Cu2SSe (space group P3m1), neutral Se vacancy (V_Se) (site 3 of 3), vs. pure elements, 36 atoms/cell
functional: PBE
defect formation enthalpy ΔH_f: 2.11 eV

Al3PAsSb (space group Cm), neutral Al vacancy (V_Al) (next to 1 As, 1 P and 2 Sb), supercell of 54 atoms
functional: PBEsol
remark: doubtful
total spin magnetic moment of the cell: 0.391 Bohr magnetons
largest local spin magnetic moment μ_spin: 0.043 Bohr magnetons

GeSi2 (space group Cm), neutral Ge vacancy (V_Ge) (site 4 of 4), 36-atom cell, Ge-rich growth conditions
functional: r2SCAN
remark: doubtful: it includes the strain energy of another functional's geometry
defect formation enthalpy ΔH_f: 3.98 eV

Al3BN4 (space group Cmc21), Si substituting for B (Si_B), 1 in every 8 substituted
functional: PBE
unit cell dimension a: 6.056 angstrom
length of lattice vector b: 10.47 angstrom
unit-cell parameter c: 4.784 angstrom
avg. dopant–NN distance (4 neighbors): 1.777 angstrom
relative change in volume per atom: 1.365 %

cobalt nickel silicide CoNiSi4 (space group R-3m), (11-20) face, d_slab = 7.6 Å
functional: LDA
density of electronic states g(E) within roughly 0.2 eV on either side of the Fermi level: 0.454 states/eV per atom

NaLiH4N2 (space group Fdd2), (010) surface, 6.3 Å film
functional: PBEsol+D3(BJ)
calculated E_g^dir: 2.257 eV

SnGeSe2 (space group Pmc21), sheet, 1 layer
functional: PBE0@PBE
calculated band-gap energy: 2.01 eV

PbGe2Si9C12 (space group P3m1)
functional: GFN1-xTB (tight binding)
aggregate shear-wave velocity V_S: 5.302 km/s
Debye temperature from elastic constants: 768.3 K

SnSiC2(11-20) (space group P63mc), d_slab = 8.4 Å
functional: PBE0@PBE
ionization potential: 5.49 eV

tantalum carbide Ta2C, slab model of the (11-20) surface, thickness ~8 Å, Nb replacing the outermost Ta atoms
functional: PBEsol
calculated band-gap energy: 0.00 eV

zinc-blende GaP(1 1 0) (space group F-43m), d_slab = 9.6 Å
functional: HSE06@PBE
calculated band-gap energy: 1.58 eV
experiment: bulk GaP (F-43m): band gap 2.26 eV (approximate)

TiGeSi, slab model of the (010) surface, thickness ≈ 8 Å, indices referred to the ordered cell, Sn substituted for the outermost Ge
functional: LDA
work function Φ: 4.70 eV

indium gallium selenide InGaSe2 (space group Cm), isolated sheet, 2-layer
functional: PBE+rVV10L
calculated band-gap energy: 1.16 eV

D022 VNi3(1 0 0) (space group I4/mmm), d_slab = 3.5 Å
functional: PBE
mean NN distance: 2.365 angstrom
slab thickness between the outermost nuclei: 1.863 angstrom
minimum interatomic distance: 2.338 angstrom

titanium gallium antimonide TiGaSb (space group Fdd2), (1 0 0) face, d_slab = 5.3 Å
functional: LDA
density of electronic states g(E) within roughly 0.2 eV on either side of the Fermi level: 0.803 states/eV per atom

GeSb2Te4 (space group R3m), Bi substituting for Sb (Bi_Sb) (site 2 of 2), 1 in every 8 substituted
functional: r2SCAN+rVV10
ΔE_sub: -0.27 eV

NbCo2Al intermetallic (space group P4/mmm), (1 1 0) face, d_slab = 7.9 Å
functional: PBEsol
work function Φ: 4.54 eV

gallium nitride GaN (space group Cmc21), -1.2% biaxial strain in the (11-20) plane
functional: PBEsol0
calculated largest spacing between adjacent energy levels near the Fermi level: 4.028 eV
calculated HOMO-LUMO gap: 4.028 eV
experiment: unstrained GaN (P63mc): band gap 3.3 eV (298 K)

indium aluminum nitride In2AlN3 (space group Cm)
functional: PBE
calculated largest spacing between adjacent energy levels near the Fermi level: 0.476 eV
calculated HOMO-LUMO gap: 0.476 eV

Fe (space group Fm-3m)
functional: PBEsol
remark: doubtful
unit cell dimension a: 3.404 angstrom
mass per unit volume: 9.407 g cm⁻³
mean NN distance: 2.407 angstrom
minimum interatomic distance: 2.407 angstrom
experiment: a = 3.591 Å (γ, fcc, 295 K); Fe (Im-3m): density 7870 kg/m³ (at STP)

Mg3Zn3S5Se (space group P3m1), P substituting for S (site 4 of 5), 20% P
functional: HSE03
calculated largest spacing between adjacent energy levels near the Fermi level: 1.729 eV
calculated HOMO-LUMO gap: 0.000 eV

WTiC2 (space group R-3m)
functional: MACE-MPA-0 (machine-learned potential)
ΔH_f: -0.48 eV per atom

sodium chloride NaCl, slab model of the (001) surface, thickness ~14 Å, Ag replacing the outermost Na atoms
functional: LDA
ionization potential: 5.99 eV

AuIn2 intermetallic (space group P4/nmm), (1 0 0) face, d_slab = 8.9 Å
functional: r2SCAN+rVV10
work function Φ: 4.32 eV